{"compound": "AlBN2", "space_group": "Pmm2", "method": "LDA", "remark": "doubtful", "hole mass (harmonic mean over directions) [m_e]": 1.078}